BEEF-vdW run on Ga₃Ti₂ (110) surface [P4/m], 17.6 Å film (remark: doubtful: it includes the strain energy of another functional's geometry) finished: surface energy σ = 1.93 J/m²
DFT-PBEsol run on V₃Ti₂Si₄ (010) surface [P2₁/c], 9.6 Å film finished: surface energy σ = 2.77 J/m²
DFT-HSE06 run on ZrCaP (100) surface [P4/nmm], 10.2 Å film (remark: doubtful: it includes the strain energy of another functional's geometry) finished: surface energy σ = 1.24 J/m²
PET-OMat-S (machine-learned potential) run on FeCoPd4 [P4/mmm], (101) surface, 10.5 Å film finished: surface energy σ = 1.82 J/m²